Computed values

When a Cu interstitial defect in α-Al₂O₃ (R3̄c) (charge +3, spin 1, about S6 symmetry, nucleus: Al with 6 O at 1.80 to 1.98 Å, 2.28 Å from the atom with the most spin, mean of 2 alike) is calculated with r²SCAN on HSE06 geometries, the quadrupole coupling constant CQ(²⁷Al) is -0.76 MHz and the N↑ − N↓ in the atom's Voronoi cell is -0.005 electrons.
We ran r²SCAN on HSE06 geometries on a N-on-Al antisite in wurtzite AlN (charge -3, spin 1/2, about C1 symmetry, nucleus: Al with 5 N at 1.83 to 2.17 Å, 1.97 Å from the atom with the most spin) and found that its quadrupole coupling constant CQ(²⁷Al) is -7.44 MHz and its N↑ − N↓ in the atom's Voronoi cell is -0.001 electrons.